Computed values

H-covered Si(001)-2×1, reaction H* + H* → H2(g) (recombinative desorption; both atoms leave one Si atom) with both atoms from the first of two neighbouring top atoms that aren't dimerised (SiH-H and GeH-H), 2.36 nm² cell by r2SCAN+rVV10 -> change in activation barrier due to zero-point energy -0.11 eV, zero-point energy correction to the reaction energy to the separated products -0.15 eV